When WAlO4 [C2/m] (-2% biaxial strain in the (001) plane) is calculated with DD-r²SCANH (remark: doubtful: the step to a band edge, which was taken from another method's bands, may not hold here), the calculated lowest direct band-gap energy E_dir is 2.888 eV. When L10 MnPd [P4/mmm] (-2.25% uniaxial strain along [110], other dimensions held) is calculated with PBEsol+DMFT, the largest paramagnetic-state d-shell local moment at long times is 3.953 μ_B and the largest instantaneous d-shell magnetic moment is 4.033 μ_B. When GeN3Cl [P2_1/m] is calculated with r²SCAN (remark: doubtful: it relaxed to a cell whose proportions differ from the given one's by over 8%), the volume is 18.2 Å³/atom. We ran r²SCAN on WFe2Ni [I4/mmm] and found that its softest optical mode frequency at q = 0 (negative if unstable) is 156.8 1/cm.